formula; symmetry; system; method; result; experiment
Cu3PSe4; Pmn21; -; DFT-r2SCAN; "ρ_calc 5.48 g cm⁻³; energy relative to the most stable decomposition products -18 meV atom⁻¹; energy of cohesion 3.36 eV per atom"; -
As₉F; R3, No. 146; -; r2SCAN+rVV10; "ρ_calc 3.71 g cm⁻³; energy relative to the most stable decomposition products 77 meV atom⁻¹; energy of cohesion 3.07 eV per atom"; -
ScGeNbO₆; P-1, No. 2; -; DFT-r2SCAN; "ρ_calc 5.26 g cm⁻³; energy relative to the most stable decomposition products 54 meV atom⁻¹; energy of cohesion 6.28 eV per atom"; -
TaZn₃; Fm-3m, No. 225; spin-paired calculation; DFT-r2SCAN; "ρ_calc 10.47 g cm⁻³; energy of cohesion 2.80 eV per atom; DOS at EF 0.799 per eV per atom"; -
Mg2Ga2O5; P-1; -; DFT-r2SCAN; "ρ_calc 4.90 g cm⁻³; energy relative to the most stable decomposition products 22 meV atom⁻¹; energy of cohesion 5.09 eV per atom"; -
Co5Pd3; P4/mmm; -; DFT-r2SCAN; "ρ_calc 10.18 g cm⁻³; energy relative to the most stable decomposition products 13 meV atom⁻¹; energy of cohesion 4.49 eV per atom; DOS at EF 0.78 per eV per atom"; -
Al2Sn3N4; Pm; -; r2SCAN+rVV10; "ρ_calc 5.67 g cm⁻³; energy relative to the most stable decomposition products 191 meV atom⁻¹; energy of cohesion 4.68 eV per atom; DOS at EF 0.06 per eV per atom"; -
BaCoPtO₄; P2₁/m, No. 11; -; r2SCAN+U; "ρ_calc 7.43 g cm⁻³; energy relative to the most stable decomposition products 66 meV atom⁻¹"; -
cubic CrN; -; -; DFT-r2SCAN; "ρ_calc 6.17 g cm⁻³; energy relative to the most stable decomposition products -315 meV atom⁻¹; energy of cohesion 5.00 eV per atom"; density = 6.14 g/cm³ (cubic, theoretical), cohesive energy = 5.15 eV per atom (rock-salt)
WO3(N2O4); P-421m; -; r2SCAN+rVV10; "ρ_calc 3.67 g cm⁻³; energy relative to the most stable decomposition products 72 meV atom⁻¹; energy of cohesion 4.79 eV per atom"; -
Co₃NiPt₄; P4/mmm, No. 123; -; DFT-r2SCAN; "ρ_calc 15.81 g cm⁻³; energy relative to the most stable decomposition products 1 meV atom⁻¹; energy of cohesion 5.33 eV per atom; DOS at EF 0.93 per eV per atom"; -
Y₃WN₅; P4/nmm, No. 129; -; DFT-r2SCAN; "ρ_calc 6.23 g cm⁻³; energy relative to the most stable decomposition products 40 meV atom⁻¹; energy of cohesion 6.43 eV per atom"; -
MgHfTi₂C₂; P6₃/mmc, No. 194; -; DFT-r2SCAN; "ρ_calc 6.06 g cm⁻³; energy relative to the most stable decomposition products 41 meV atom⁻¹; energy of cohesion 6.16 eV per atom; DOS at EF 0.39 per eV per atom"; -
CaIrO3F; Pbcn; -; DFT-r2SCAN; "ρ_calc 6.74 g cm⁻³; energy relative to the most stable decomposition products 35 meV atom⁻¹; energy of cohesion 5.19 eV per atom"; -
Bi2CoO5; P1; -; r2SCAN+U+rVV10; "ρ_calc 8.98 g cm⁻³; energy relative to the most stable decomposition products 17 meV atom⁻¹"; -
Co₃Pd₂Cu₄H₅; I4/mmm, No. 139; -; DFT-r2SCAN; "ρ_calc 8.77 g cm⁻³; energy relative to the most stable decomposition products 95 meV atom⁻¹; energy of cohesion 3.50 eV per atom; DOS at EF 0.22 per eV per atom"; -
Ca₃N₂; P6₃/mmc, No. 194; -; DFT-r2SCAN; "ρ_calc 2.60 g cm⁻³; energy relative to the most stable decomposition products 86 meV atom⁻¹; energy of cohesion 4.03 eV per atom"; Ca3N2 (γ, orthorhombic): density = 2.73 g/cm³ (theoretical density)
Ti₄Mn₃Fe; Im-3m, No. 229; -; DFT-r2SCAN; "ρ_calc 6.19 g cm⁻³; energy relative to the most stable decomposition products 11 meV atom⁻¹; energy of cohesion 4.28 eV per atom; DOS at EF 0.88 per eV per atom"; -
Ca₂Ni₆AlO₁₄; P2₁/m, No. 11; -; DFT-r2SCAN; "ρ_calc 4.26 g cm⁻³; energy relative to the most stable decomposition products 64 meV atom⁻¹; energy of cohesion 4.90 eV per atom; DOS at EF 0.18 per eV per atom"; -
MoGeBi; I4/mmm, No. 139; -; r2SCAN+rVV10; "ρ_calc 9.67 g cm⁻³; energy relative to the most stable decomposition products 221 meV atom⁻¹; energy of cohesion 4.10 eV per atom; DOS at EF 0.43 per eV per atom"; -
Y₅FeNi; Cc, No. 9; -; DFT-r2SCAN; "ρ_calc 5.10 g cm⁻³; energy relative to the most stable decomposition products 89 meV atom⁻¹; energy of cohesion 4.31 eV per atom; DOS at EF 0.95 per eV per atom"; -
Mg₂WFe; P4/nmm, No. 129; -; DFT-r2SCAN; "ρ_calc 6.58 g cm⁻³; energy relative to the most stable decomposition products 66 meV atom⁻¹; energy of cohesion 3.95 eV per atom; DOS at EF 0.50 per eV per atom"; -
Ni₅Zn; P6₃/mcm, No. 193; -; DFT-r2SCAN; "ρ_calc 9.14 g cm⁻³; energy relative to the most stable decomposition products 34 meV atom⁻¹; energy of cohesion 4.17 eV per atom; DOS at EF 1.03 per eV per atom"; -
W5AuBi; Pmm2; no spin; DFT-r2SCAN; "ρ_calc 16.87 g cm⁻³; energy of cohesion 6.46 eV per atom; DOS at EF 0.397 per eV per atom"; -
Y₂MnTe₄; Fd-3m, No. 227; -; r2SCAN+rVV10; "ρ_calc 5.19 g cm⁻³; energy of cohesion 4.50 eV per atom"; -
Tl₂Cd₃Te₄; Ibam, No. 72; -; r2SCAN+rVV10; "ρ_calc 6.93 g cm⁻³; energy relative to the most stable decomposition products 60 meV atom⁻¹; energy of cohesion 2.48 eV per atom"; -
LuReN₃; Pnma, No. 62; -; DFT-r2SCAN; "ρ_calc 12.01 g cm⁻³; energy relative to the most stable decomposition products 7 meV atom⁻¹; energy of cohesion 6.10 eV per atom; DOS at EF 0.26 per eV per atom"; -
FeRuSi; Cmcm, No. 63; -; DFT-r2SCAN; "ρ_calc 8.23 g cm⁻³; energy relative to the most stable decomposition products 103 meV atom⁻¹; energy of cohesion 5.56 eV per atom; DOS at EF 0.59 per eV per atom"; -
La₂Sn₂O₅; P2₁/m, No. 11; -; r2SCAN+rVV10; "ρ_calc 6.26 g cm⁻³; energy relative to the most stable decomposition products 135 meV atom⁻¹; energy of cohesion 5.96 eV per atom"; -
MoP2; P63/mmc; -; r2SCAN+rVV10; "ρ_calc 5.35 g cm⁻³; energy of cohesion 4.89 eV per atom"; -
BiSc₂AlTe₅; P3m1, No. 156; -; r2SCAN+rVV10; "ρ_calc 5.78 g cm⁻³; energy relative to the most stable decomposition products 128 meV atom⁻¹; energy of cohesion 3.88 eV per atom; DOS at EF 0.18 per eV per atom"; -
CoInTeO5; P3; -; r2SCAN+U+rVV10; "ρ_calc 6.38 g cm⁻³; energy relative to the most stable decomposition products 101 meV atom⁻¹"; -